Computed values

thermal ALD of Cu on Cu(111) from Cu(hfac)2, then HI, then H2, doses: 10 Pa for 2 s then 100 Pa for 10 s then 100 Pa for 10 s, with 5 s purges, hfac: hexafluoroacetylacetonate | a mean-field microkinetic model on optB88-vdW//rev-vdW-DF2 (worse than guessing on published processes) (remark: this model missed its lab check; the precursor already loosens a ligand as it lands; the model has no sink for the precursor's carbon, so any that stays limits growth; self-limited growth, with solid C favoured) | net Cu growth per cycle (200 °C): 0.85 atoms/nm² | net Cu growth per cycle (300 °C): 2.0 atoms/nm²